{"compound": "Ni7Pd2Pt2", "space_group": "C2/m, #12", "method": "PBEsol", "mean distance d_avg of the 12 nearest atoms from the Pd site [angstrom]": 2.592}